Calculated properties

compound  symmetry  system  functional  remark  enthalpy of formation [eV atom⁻¹]
ScAuIn  P63/mmc  -  HSE06  doubtful: it includes the strain energy of another functional's geometry  -0.67
Ta4V5WC5  P3m1  -  LDA  -  -0.49
MnRh6CdIn4  Cmmm, no. 65  -  PBEsol  -  -0.34
BaCa2Zn11  Immm, no. 71  -  HSE06  -  -0.21
perovskite SrHfS3  Pnma, no. 62  -  r2SCAN+D3(BJ)+SOC  -  -2.19
Mg7HgS2Te6  Pm, no. 6  -  PET-OMat-S (machine-learned potential)  -  -0.87
La3Pt4Ge2  C2/m, no. 12  -  vdW-DF-cx  doubtful: it includes the strain energy of another functional's geometry  -1.00
Co3Si  Cmcm, no. 63  -  HSE06  doubtful: it includes the strain energy of another functional's geometry  -0.20
K2In2AsP  P-1, no. 2  -  PET-MAD-S 1.6+D3(BJ) (machine-learned potential)  -  -0.57
YPt2Al  P63/mmc, no. 194  -  MACE-MPA-0 (machine-learned potential)  -  -1.20
Cu4InGaAl2S8  Amm2  -  SCAN  doubtful: it includes the strain energy of another functional's geometry  -0.81
MnFeB8  P2/m, no. 10  -  TPSS  doubtful: it includes the strain energy of another functional's geometry  -0.23
ScSH  P-6m2  -  WC  -  -1.60
MnS5F  P1, no. 1  two-dimensional structure, 1 layer  r2SCAN+rVV10  -  -0.58
Pb5SSe4  I4/m  -  HSE06  doubtful: it includes the strain energy of another functional's geometry  -0.60
SrMg2Y  P4/mmm  -  HSE06  doubtful: it includes the strain energy of another functional's geometry  -0.07